r2SCAN meta-GGA run on In2AlGaP3As (space group Cm), +0.5% biaxial strain in the (010) plane finished: static dielectric constant = 12.1
r2SCAN meta-GGA run on Ca1 O3 Ti1 (space group R3c, no. 161) finished: static dielectric constant = 53.4 [experimental value: Ca1 O3 Ti1 (Pnma): static permittivity 162 (ceramic, at 1.5 GHz)]